Simulation summary

formula & case & functional & remark & log₁₀(k_−1/s⁻¹), reverse step, per site with θ = 1 for each reacting adsorbate, T = 300 °C \\
\hline
the reaction CH3CH2OH* → CH3CHOH* + H* on Mo(110) precovered with 10.7 O per nm² & 1.12 nm² cell & harmonic transition-state theory on RPBE//rev-vdW-DF2 & the layer rearranges into a lower form than its reference; the layer has a lower arrangement that the search missed & 2.8 \\
the reaction H2O* + O* → 2 OH* on Rh(100) & - & harmonic transition-state theory on optB88-vdW//rev-vdW-DF2 & the same calculation in rev-vdW-DF2 missed its lab check on barriers; a lower minimum than the products' lies just after the saddle; the saddle is mainly another motion than the bond's breaking & 10.0 \\